Calculations on ordered Rb₀.₅K₁.₅PdC₂ (Pm, No. 6) with r2SCAN+rVV10 yield a net spin moment of 0.00 Bohr magnetons per atom.

With GGA-PBE, we obtain for Ru3 S3 Sb2 Te1 (Pc, No. 7) a net spin moment of 0.00 Bohr magnetons per atom.

With GGA-PBE, we obtain for Bi2 Cl1 O4 Sm1 (P4/mmm, No. 123) (remark: 4f moments left out) a net spin moment of 0.00 Bohr magnetons per atom.

With HSEsol, we obtain for barium silver tin selenide (BaAg₂SnSe₄) (I222, No. 23) a net spin moment of 0.00 Bohr magnetons per atom.

Calculations on Sr2CoTcO6 (C2/m) with r2SCAN+U yield a net spin moment of 0.00 Bohr magnetons per atom.

Calculations on zirconium nickel antimonide (Zr₃Ni₃Sb₄) (I4̄3d, No. 220) with r2SCAN meta-GGA yield a net spin moment of 0.00 Bohr magnetons per atom.

With r2SCAN meta-GGA, we obtain for cobalt beryllium silicide (Co₂BeSi) (P4/mmm, No. 123) a net spin moment of 0.00 Bohr magnetons per atom.

Calculations on Ba3NiRuSbO9 (P-3m1) with r2SCAN+U yield a net spin moment of 0.00 Bohr magnetons per atom.

Calculations on bismuth scandium telluride (BiScTe₃) (R3m, No. 160) with rev-vdW-DF2 yield a net spin moment of 0.00 Bohr magnetons per atom.

Calculations on mercury palladium selenide (HgPdSe₂) (C2/m, No. 12) with vdW-DF-cx yield a net spin moment of 0.00 Bohr magnetons per atom.

With GGA-PBE, we obtain for CrB-type NbB a net spin moment of 0.00 Bohr magnetons per atom.

Calculations on intermetallic Fe₅Rh₉Sn₅ (I4̄, No. 82) with GGA-PBE yield a net spin moment of 0.99 Bohr magnetons per atom.

Calculations on BaPdTe (F-43m) with GGA-PBE yield a net spin moment of 0.00 Bohr magnetons per atom.

With r2SCAN meta-GGA, we obtain for F6 Ni3 O6 Sb4 (I4̄3m, No. 217) a net spin moment of 0.00 Bohr magnetons per atom.

With r2SCAN+U, we obtain for Mn3Fe2O2F8 (P21) (remark: the magnetic order is undecided) a net spin moment of 0.00 Bohr magnetons per atom.

Calculations on sodium palladium germanide (Na₂PdGe) (P6₃/mmc, No. 194) with r2SCAN meta-GGA yield a net spin moment of 0.00 Bohr magnetons per atom.

With r2SCAN+U, we obtain for cubic CaMn₇O₁₂ a net spin moment of 1.35 Bohr magnetons per atom.

Calculations on TlLa2NbO6 (C2/m) with HSE06 hybrid DFT yield a net spin moment of 0.00 Bohr magnetons per atom.

With r2SCAN meta-GGA, we obtain for calcium yttrium fluoride (Ca₂YF₇) (P1̄, No. 2) a net spin moment of 0.00 Bohr magnetons per atom.

Calculations on intermetallic Sm₃Tl₅ (Cmcm, No. 63) with GGA-PBE (remark: 4f moments left out) yield a net spin moment of 0.00 Bohr magnetons per atom.

With r2SCAN+rVV10, we obtain for CsGaBr3 (Fm-3m) a net spin moment of 0.00 Bohr magnetons per atom.

With r2SCAN+rVV10, we obtain for KInAl2Se4 (I422) a net spin moment of 0.00 Bohr magnetons per atom.

With r2SCAN meta-GGA, we obtain for titanium vanadium cobalt boride (TiV₂Co₃B₃) (Amm2, No. 38) a net spin moment of 0.45 Bohr magnetons per atom.

Calculations on rubidium potassium platinum carbide (RbKPtC₂) (Pnma, No. 62) with r2SCAN+rVV10 yield a net spin moment of 0.00 Bohr magnetons per atom.

With r2SCAN+rVV10, we obtain for rubidium barium iodide (Rb₂BaI₄) (I4̄2d, No. 122) a net spin moment of 0.00 Bohr magnetons per atom.

With r2SCAN meta-GGA, we obtain for Fe5Al3O12 (Pc) a net spin moment of 0.00 Bohr magnetons per atom.

Calculations on Bi2Be2O5 (C2) with r2SCAN meta-GGA yield a net spin moment of 0.00 Bohr magnetons per atom.

With r2SCAN meta-GGA, we obtain for intermetallic Y₂Pt₆Cu₁₁ (R3̄m, No. 166) a net spin moment of 0.00 Bohr magnetons per atom.

With GGA-PBE, we obtain for intermetallic Ce₂Fe₁₅Ga₂ (R3̄m, No. 166) a net spin moment of 1.54 Bohr magnetons per atom.

Calculations on ordered Na₀.₄Li₀.₆N₃ (P1̄, No. 2) with r2SCAN meta-GGA yield a net spin moment of 0.00 Bohr magnetons per atom.

With GGA-PBE, we obtain for U3B16 (Amm2) a net spin moment of 0.22 Bohr magnetons per atom.

With GGA-PBE, we obtain for Mg3BeB5 (P-62m) a net spin moment of 0.00 Bohr magnetons per atom.